[r2SCAN] Nb6Ru5Pt (C2/m, No. 12): per-atom electron population of the occupied Nb(4d) states = 4.1, occupied Nb 4d band center relative to the Fermi level = -2.74 eV, per-atom electron population of the occupied Ru(4d) states = 7.3, occupied Ru 4d band center relative to the Fermi level = -2.77 eV, per-atom electron population of the occupied Pt(5d) states = 8.8, occupied Pt 5d band center relative to the Fermi level = -4.41 eV
[r²SCAN+rVV10] C12H13ClN2O (Pmn21, No. 31): per-atom electron population of the occupied C(2p) states = 2.7, carbon 2p band centre (filled states only, valence band top at zero) = -4.80 eV, per-atom electron population of the occupied H(1s) states = 0.7, hydrogen 1s band centre (filled states only, valence band top at zero) = -5.40 eV, per-atom electron population of the occupied O(2p) states = 4.6, oxygen 2p band centre (filled states only, valence band top at zero) = -3.29 eV
[r2SCAN] Hf4N3S (P63/mmc, No. 194): per-atom electron population of the occupied Hf(5d) states = 2.6, occupied Hf 5d band center relative to the Fermi level = -4.50 eV, per-atom electron population of the occupied N(2p) states = 4.1, occupied N 2p band center relative to the Fermi level = -6.13 eV, per-atom electron population of the occupied S(3p) states = 4.5, occupied S 3p band center relative to the Fermi level = -6.15 eV
[r²SCAN+rVV10] Bi2Ge3S6 (R3m, No. 160): per-atom electron population of the occupied Bi(6s) states = 2.0, occupied Bi 6s band center relative to the Fermi level = -11.46 eV, per-atom electron population of the occupied Bi(6p) states = 2.3, per-atom electron population of the occupied Ge(4s) states = 1.8, occupied Ge 4s band center relative to the Fermi level = -7.12 eV, per-atom electron population of the occupied Ge(4p) states = 1.9
[r2SCAN] NaPbF3 (R3c, No. 161): per-atom electron population of the occupied Pb(6s) states = 1.8, lead 6s band centre (filled states only, valence band top at zero) = -4.41 eV, per-atom electron population of the occupied Pb(6p) states = 0.7, lead 6p band centre (filled states only, valence band top at zero) = -2.86 eV, per-atom electron population of the occupied F(2p) states = 5.7, fluorine 2p band centre (filled states only, valence band top at zero) = -2.27 eV
[r2SCAN] La2PdGa2 (C2/m, No. 12): per-atom electron population of the occupied Ga(4s) states = 1.1, occupied Ga 4s band center relative to the Fermi level = -6.23 eV, per-atom electron population of the occupied Ga(4p) states = 2.1, occupied Ga 4p band center relative to the Fermi level = -2.00 eV
[r²SCAN+U] UTi2O6 (C2/m, No. 12): per-atom electron population of the occupied U(6d) states = 1.3, uranium 6d band centre (filled states only, valence band top at zero) = -5.23 eV, per-atom electron population of the occupied U(5f) states = 2.7, uranium 5f band centre (filled states only, valence band top at zero) = -1.12 eV, per-atom electron population of the occupied Ti(3d) states = 1.9, titanium 3d band centre (filled states only, valence band top at zero) = -5.24 eV
[r2SCAN] La4NiIn12 (Im-3m, No. 229): per-atom electron population of the occupied In(5s) states = 1.1, occupied In 5s band center relative to the Fermi level = -5.35 eV, per-atom electron population of the occupied In(5p) states = 1.9, occupied In 5p band center relative to the Fermi level = -2.65 eV
[r2SCAN] RuAu3Zn6 (P21/m): per-atom electron population of the occupied Ru(4d) states = 8.0, occupied Ru 4d band center relative to the Fermi level = -1.92 eV, per-atom electron population of the occupied Au(5d) states = 9.8, occupied Au 5d band center relative to the Fermi level = -5.19 eV, per-atom electron population of the occupied Zn(3d) states = 10, occupied Zn 3d band center relative to the Fermi level = -7.69 eV
[r2SCAN] BaMn2PN (Cmcm, No. 63): per-atom electron population of the occupied N(2p) states = 4.5, nitrogen 2p band centre (filled states only, valence band top at zero) = -3.73 eV
[r2SCAN] Mn2VSi (Fm-3m, No. 225): per-atom electron population of the occupied Mn(3d) states = 6.1, occupied Mn 3d band center relative to the Fermi level = -2.13 eV, per-atom electron population of the occupied V(3d) states = 3.9, occupied V 3d band center relative to the Fermi level = -2.68 eV, per-atom electron population of the occupied Si(3p) states = 3.1, occupied Si 3p band center relative to the Fermi level = -4.65 eV
[r²SCAN+U] In3WO7 (P1): per-atom electron population of the occupied In(5s) states = 0.6, indium 5s band centre (filled states only, valence band top at zero) = -5.97 eV, per-atom electron population of the occupied In(5p) states = 0.7, indium 5p band centre (filled states only, valence band top at zero) = -4.41 eV, per-atom electron population of the occupied W(5d) states = 3.1, tungsten 5d band centre (filled states only, valence band top at zero) = -4.79 eV